Calculated properties

hexagonal lanthanum oxide, Bi atom occupying a La lattice site (Bi_{La}) by DFT-r2SCAN → off-center distance of the Bi dopant, charge state -2 0.25 Å